Calculated properties

r2SCAN meta-GGA gives a Ga atom (bonded to 5 O; 3.72 Å from the defect) at an O vacancy holding one H (charge -1; as H on metal; the missing O was bonded to 3 Ga; nearest metals Ga at 2.1 Å, Ga at 2.2 Å, Ga at 2.3 Å, Ga at 3.1 Å and Ga at 3.7 Å) in a-InGaO (In:Ga = 1:5) (remark: such values missed their lab check; a learned potential made the glass; metals trap two of the electrons, and in HSE06 such forms are almost never as stable as charge +1; includes a lasting rearrangement of the glass) a C_Q(⁷¹Ga) of -18.4 MHz and a η_Q of 0.18.
r2SCAN with semicore states gives a Ga atom (bonded to 4 O at 1.83 to 1.88 Å) in amorphous In-Ga-Zn oxide (In:Ga:Zn = 5:1:3) (defect-free, quenched sample 3) (remark: such values missed their lab check; a learned potential made the glass) a C_Q(⁷¹Ga) of 6.9 MHz.
HSE06 on r2SCAN geometries gives a Ga atom (bonded to 5 O; 3.99 Å from the defect) at interstitial H (charge +1; as a hydroxyl; nearest metals Ga at 2.4 Å, In at 2.6 Å, Zn at 3.2 Å, Zn at 3.4 Å and Ga at 3.8 Å) in low-density a-InGaZnO4 model with ρ = 5.24 g·cm⁻³ (remark: such values missed their lab check; a learned potential made the glass; the structure isn't a minimum in HSE06) a C_Q(⁷¹Ga) of -28.1 MHz.
LAK on r2SCAN geometries predicts that a Ga atom (bonded to 4 O; 3.73 Å from the defect) at an O vacancy holding one H (charge -1; as H on metal; the missing O was bonded to 4 Zn; nearest metals Zn at 1.4 Å, Zn at 1.6 Å, Zn at 1.8 Å, Zn at 2.2 Å and Zn at 3.6 Å) in amorphous Ga-Zn oxide (Ga:Zn = 1:5) (remark: such values missed their lab check; a learned potential made the glass; metals trap two of the electrons, and in HSE06 such forms are almost never as stable as charge +1) has a C_Q(⁷¹Ga) of 11.3 MHz.
r2SCAN meta-GGA gives a Ga atom (bonded to 4 O; 3.91 Å from the defect) at an O vacancy (charge 0; the missing O was bonded to 3 Ga; nearest metals Ga at 1.7 Å, Ga at 1.9 Å, Ga at 3.1 Å, Ga at 3.2 Å and Ga at 3.7 Å) in Ga2O3 (amorphous) (remark: such values missed their lab check; a learned potential made the glass; includes a lasting rearrangement of the glass) a C_Q(⁷¹Ga) of 27.5 MHz and a η_Q of 0.39.
r2SCAN meta-GGA predicts that a Ga atom (bonded to 4 O; 2.94 Å from the defect) at interstitial H (charge -1; as H on metal; nearest metals In at 1.8 Å, Ga at 2.7 Å, In at 2.8 Å, Ga at 2.9 Å and Ga at 3.1 Å) in a-InGaO (In:Ga = 1:1) (remark: such values missed their lab check; a learned potential made the glass; usually not the lowest form at this charge) has a C_Q(⁷¹Ga) of 25.1 MHz and a η_Q of 0.55.
LAK on r2SCAN geometries gives a Ga atom (bonded to 4 O; 3.65 Å from the defect) at an O vacancy holding one H (charge +1; as H on metal; the missing O was bonded to 1 In, 1 Ga and 2 Zn; nearest metals Ga at 1.8 Å, Zn at 1.9 Å, In at 2.4 Å, Zn at 2.6 Å and Ga at 3.6 Å) in amorphous 1:3:2 indium-gallium-zinc oxide (remark: such values missed their lab check; a learned potential made the glass; the sign means little, as η is near 1) a C_Q(⁷¹Ga) of -15.6 MHz.
HSE06 on r2SCAN geometries predicts that a Ga atom (bonded to 4 O at 1.83 to 1.86 Å) in amorphous In-Ga oxide (In:Ga = 3:1) (defect-free, quenched sample 3) (remark: such values missed their lab check; a learned potential made the glass) has a C_Q(⁷¹Ga) of -14.5 MHz.
LAK on r2SCAN geometries predicts that a Ga atom (bonded to 5 O; to 4 O without the defect; 2.67 Å from the defect) at interstitial H (charge +1; as a hydroxyl; nearest metals Zn at 2.2 Å, Zn at 2.4 Å, Zn at 2.5 Å, Ga at 2.7 Å and Zn at 2.9 Å) in a-GaZnO (Ga:Zn = 2:1) (remark: such values missed their lab check; a learned potential made the glass) has a C_Q(⁷¹Ga) of 14.5 MHz.
HSE06 on r2SCAN geometries gives a Ga atom (bonded to 4 O; 3.76 Å from the defect) at interstitial H (charge -1; as a hydroxyl; nearest metals Ga at 2.4 Å, Zn at 2.7 Å, Ga at 2.8 Å, Zn at 2.8 Å and Zn at 3.0 Å) in amorphous 3:1:1 indium-gallium-zinc oxide (remark: such values missed their lab check; a learned potential made the glass; it may ionize in a larger cell; metals trap two of the electrons, and in HSE06 such forms are almost never as stable as charge +1; includes a lasting rearrangement of the glass) a C_Q(⁷¹Ga) of 20.7 MHz.
HSE06 on r2SCAN geometries predicts that a Ga atom (bonded to 4 O; 3.84 Å from the defect) at an O vacancy holding one H (charge -1; as H on metal; the missing O was bonded to 4 In; nearest metals In at 2.0 Å, In at 2.1 Å, In at 2.2 Å, In at 2.8 Å and Ga at 3.3 Å) in a-InGaO (In:Ga = 1:2) (remark: such values missed their lab check; a learned potential made the glass; metals trap two of the electrons, and in HSE06 such forms are almost never as stable as charge +1) has a C_Q(⁷¹Ga) of 18.7 MHz.
LAK on r2SCAN geometries predicts that a Ga atom (bonded to 5 O; 3.45 Å from the defect) at an O vacancy (charge +2; the missing O was bonded to 1 In and 2 Ga; nearest metals In at 2.2 Å, Ga at 2.7 Å, Ga at 2.8 Å, In at 3.3 Å and Ga at 3.5 Å) in amorphous In-Ga-Zn oxide (In:Ga:Zn = 1:4:1) (remark: such values missed their lab check; a learned potential made the glass) has a C_Q(⁷¹Ga) of 15.9 MHz.
LAK on r2SCAN geometries predicts that a Ga atom (bonded to 4 O; 2.81 Å from the defect) at an O vacancy holding two H (charge 0; as two H on metals; the missing O was bonded to 3 Ga; nearest metals Ga at 1.6 Å, Ga at 2.0 Å, Ga at 2.1 Å, Ga at 3.5 Å and Ga at 3.5 Å) in a-GaZnO (Ga:Zn = 5:1) (remark: such values missed their lab check; a learned potential made the glass) has a C_Q(⁷¹Ga) of 11.8 MHz.
HSE06 on r2SCAN geometries gives a Ga atom (neighbours O at 1.96, 1.97, 2.00 and 2.04 Å; H at 1.63 and 1.78 Å; nearest metal Ga at 2.93 Å; 1.63 Å from the defect) at an O vacancy holding two H (charge 0; as two H on metals; the missing O was bonded to 1 In and 2 Ga; nearest metals Ga at 1.8 Å, In at 2.1 Å, Ga at 2.5 Å, Zn at 3.3 Å and Ga at 3.4 Å) in amorphous 2:3:1 indium-gallium-zinc oxide (remark: such values missed their lab check; a learned potential made the glass) a C_Q(⁷¹Ga) of -15.7 MHz and a η_Q of 0.71.
r2SCAN meta-GGA predicts that a Ga atom (bonded to 4 O; to 5 O without the defect; 2.85 Å from the defect) at an O vacancy (charge 0; the missing O was bonded to 2 In and 1 Ga; nearest metals In at 1.6 Å, In at 1.8 Å, Ga at 2.8 Å, In at 3.2 Å and In at 3.9 Å) in amorphous 4:1:1 indium-gallium-zinc oxide (remark: such values missed their lab check; a learned potential made the glass; includes a lasting rearrangement of the glass) has a C_Q(⁷¹Ga) of 26.0 MHz and a η_Q of 0.86.
r2SCAN meta-GGA predicts that a Ga atom (bonded to 5 O at 1.87 to 2.24 Å) in amorphous 2:2:1 indium-gallium-zinc oxide (no defects, quench #2) (remark: such values missed their lab check; a learned potential made the glass) has a C_Q(⁷¹Ga) of -22.8 MHz and a η_Q of 0.68.
r2SCAN with semicore states gives a Ga atom (bonded to 5 O at 1.89 to 2.08 Å) in amorphous 2:1:2 indium-gallium-zinc oxide (no defects, quench #2) (remark: such values missed their lab check; a learned potential made the glass) a C_Q(⁷¹Ga) of 15.2 MHz.
r2SCAN meta-GGA gives a Ga atom (with a share of the trapped electrons; neighbours O at 1.86, 1.89 and 1.90 Å; nearest metal In at 2.69 Å; 1.5 Å from the defect) at an O vacancy (charge 0; the missing O was bonded to 1 In, 1 Ga and 1 Zn; nearest metals Ga at 1.5 Å, In at 1.7 Å, Zn at 2.3 Å, In at 3.2 Å and Zn at 3.4 Å) in amorphous 4:2:3 indium-gallium-zinc oxide (remark: such values missed their lab check; a learned potential made the glass; the sign means little, as η is near 1) a C_Q(⁷¹Ga) of 12.3 MHz and a η_Q of 0.98.
r2SCAN meta-GGA gives a Ga atom (bonded to 5 O; 2.45 Å from the defect) at interstitial H (charge -1; as a hydroxyl; nearest metals Ga at 2.4 Å, Zn at 2.5 Å, Zn at 2.5 Å, In at 2.5 Å and Zn at 2.6 Å) in amorphous 2:1:3 indium-gallium-zinc oxide (remark: such values missed their lab check; a learned potential made the glass; it may ionize in a larger cell; metals trap two of the electrons, and in HSE06 such forms are almost never as stable as charge +1; includes a lasting rearrangement of the glass) a C_Q(⁷¹Ga) of -24.4 MHz and a η_Q of 0.55.
r2SCAN meta-GGA gives a Ga atom (bonded to 5 O; 3.35 Å from the defect) at an O vacancy holding one H (charge +1; as H on metal; the missing O was bonded to 2 Ga and 2 Zn; nearest metals Zn at 1.8 Å, Zn at 2.0 Å, Ga at 2.5 Å, Zn at 3.0 Å and Ga at 3.0 Å) in amorphous Ga-Zn oxide (Ga:Zn = 1:1) (remark: such values missed their lab check; a learned potential made the glass) a C_Q(⁷¹Ga) of -25.7 MHz and a η_Q of 0.24.
HSE06 on r2SCAN geometries gives a Ga atom (with a share of the trapped electrons; neighbours O at 1.83, 1.90 and 1.91 Å; nearest metal Ga at 2.46 Å; 1.74 Å from the defect) at an O vacancy holding one H (charge -1; as H on metal; the missing O was bonded to 2 Ga and 1 Zn; nearest metals Ga at 1.6 Å, Ga at 1.7 Å, Zn at 2.1 Å, Zn at 2.6 Å and Zn at 3.5 Å) in amorphous Ga-Zn oxide (Ga:Zn = 1:2) (remark: such values missed their lab check; a learned potential made the glass; metals trap two of the electrons, and in HSE06 such forms are almost never as stable as charge +1) a C_Q(⁷¹Ga) of -20.5 MHz and a η_Q of 0.33.
r2SCAN meta-GGA predicts that a Ga atom (bonded to 5 O; 3.88 Å from the defect) at an O vacancy holding one H (charge -1; as H on metal; the missing O was bonded to 1 In, 1 Ga and 2 Zn; nearest metals In at 1.8 Å, Zn at 2.0 Å, Zn at 2.3 Å, Ga at 2.7 Å and Ga at 3.5 Å) in amorphous In-Ga-Zn oxide (In:Ga:Zn = 2:1:1) (remark: such values missed their lab check; a learned potential made the glass; it may ionize in a larger cell; metals trap two of the electrons, and in HSE06 such forms are almost never as stable as charge +1) has a C_Q(⁷¹Ga) of -13.4 MHz and a η_Q of 0.72.
r2SCAN meta-GGA predicts that a Ga atom (bonded to 4 O; 3.58 Å from the defect) at an O vacancy holding two H (charge +2; as one H on metal and a hydroxyl; the missing O was bonded to 1 Ga and 3 Zn; nearest metals Ga at 1.8 Å, Zn at 2.1 Å, Zn at 2.3 Å, Zn at 2.8 Å and Zn at 3.3 Å) in amorphous 1:3:6 indium-gallium-zinc oxide (remark: such values missed their lab check; a learned potential made the glass; the structure isn't a minimum in HSE06) has a C_Q(⁷¹Ga) of -14.9 MHz and a η_Q of 0.52.
r2SCAN meta-GGA predicts that a Ga atom (bonded to 4 O; 3.28 Å from the defect) at interstitial H (charge -1; as a hydroxyl; nearest metals Ga at 2.4 Å, In at 2.6 Å, Zn at 2.9 Å, Ga at 3.1 Å and Ga at 3.3 Å) in amorphous 1:1:2 indium-gallium-zinc oxide (remark: such values missed their lab check; a learned potential made the glass; metals trap two of the electrons, and in HSE06 such forms are almost never as stable as charge +1; includes a lasting rearrangement of the glass) has a C_Q(⁷¹Ga) of -12.9 MHz and a η_Q of 0.45.